DFT results

ZnBe3Se4 (P-43m) by r²SCAN → magnetic moment per atom 0.0 μB/atom
Ge2S3 (Pnma) by r²SCAN+rVV10 → magnetic moment per atom 0.0 μB/atom
barium zinc orthosilicate (P63, #173) by r²SCAN+rVV10 → magnetic moment per atom 0.0 μB/atom
ZnSb2F8 (C2/m) by r²SCAN+rVV10 → magnetic moment per atom 0.0 μB/atom
Rb2LiGaF6 (R-3m) by r²SCAN → magnetic moment per atom 0.0 μB/atom
Ta2VC3 (C2/m) by r²SCAN → magnetic moment per atom 0.0 μB/atom
calcium monoaluminate (P21/m, #11) by r²SCANh → magnetic moment per atom 0.0 μB/atom
Al2YGe2 (P-3m1, #164) by r²SCAN → magnetic moment per atom 0.0 μB/atom
Rb2AgScBr6 (Fm-3m) by r²SCAN → magnetic moment per atom 0.0 μB/atom
monoclinic dirubidium molybdate by r²SCAN → magnetic moment per atom 0.0 μB/atom
SnHgSe (Cmme, #67) by r²SCAN+rVV10 → magnetic moment per atom 0.0 μB/atom
Ca3BiI3 (Pm-3m) by HSE → magnetic moment per atom 0.0 μB/atom
AuPdTe4 (P2/m, #10) by r²SCAN → magnetic moment per atom 0.0 μB/atom
Sn3Ca2O8 (C2/m, #12) by r²SCAN+rVV10 → magnetic moment per atom 0.0 μB/atom
MoRa5N5 (C2/m, #12) by r²SCAN+rVV10 → magnetic moment per atom 0.0 μB/atom
Mo2Ba3O9 (C2/c, #15) by HSE → magnetic moment per atom 0.0 μB/atom
Ta2HfP (I-4, #82) by r²SCAN → magnetic moment per atom 0.0 μB/atom
FeCs4O3 (P-1, #2) by r²SCAN+U → magnetic moment per atom 0.0 μB/atom
pyrochlore neodymium tin oxide by r²SCANh (remark: 4f moments left out) → magnetic moment per atom 0.0 μB/atom
SnPd3Mg (Cmcm, #63) by r²SCAN → magnetic moment per atom 0.0 μB/atom
Li4PbMnO6 (C2/c) by r²SCAN+U → magnetic moment per atom 0.0 μB/atom
HfZrC2 (P4/mmm) by r²SCAN → magnetic moment per atom 0.0 μB/atom
AlSiTe (P-3m1, #164) by r²SCAN → magnetic moment per atom 0.0 μB/atom
Sc4Zn3Ga (R-3m) by r²SCAN → magnetic moment per atom 0.0 μB/atom
ZnCu2SiTe2Se2 (P1, #1) by r²SCAN → magnetic moment per atom 0.0 μB/atom
Sn2Na5 (R-3m, #166) by r²SCAN → magnetic moment per atom 0.0 μB/atom
scheelite-type barium molybdate(VI) (I41/a, #88) by HSE → magnetic moment per atom 0.0 μB/atom
TaGa2Sr2SbO10 (P-1, #2) by r²SCAN → magnetic moment per atom 0.0 μB/atom
Ho6ErS8 (Fm-3m) by r²SCAN (remark: 4f moments left out) → magnetic moment per atom 0.0 μB/atom
La2RuRh4B4 (Fmmm) by r²SCAN → magnetic moment per atom 0.0 μB/atom
Gd2Mo3O12 (P-421m) by r²SCAN (remark: the magnetic order is undecided) → magnetic moment per atom 0.0 μB/atom
ScYSrTe4 (P2/m, #10) by r²SCAN+rVV10 → magnetic moment per atom 0.0 μB/atom